compound; system; method; remark; result
gaseous WHF2⁻; triplet, anion of: difluorohydridotungsten; ωB97X-D3(BJ); a ground state's spin is unsure; "distance between the tungsten and hydrogen atoms 1.715 Å; distance from the W centre to the nearest ligand F atom 1.918 Å; longest centre–ligand distance r_max(W–F) 1.948 Å; F–W–F interatomic angle 158 degrees; smallest angle between W–F and W–H bonds at the same W atom 82 degrees; widest angle at tungsten between W–F and W–H bonds 120 degrees"
the gas-phase abstraction WH2Cp2 + H → WHCp2 + H2; -; ωB97X-D3(BJ); -; "d(W-H) for the reacting bond of reactant 1 1.70 Å; BO_Mayer(W–H) of the reacting bond in reactant 1 0.90; W partial charge in the first reactant (Hirshfeld scheme) 0.17 e"
gaseous WHF5⁺; doublet, rearranged, cation of: pentafluorohydridotungsten; ωB97X-D3(BJ); -; "distance between the tungsten and hydrogen atoms 2.938 Å; minimum internuclear distance r_min(W–F) 1.796 Å"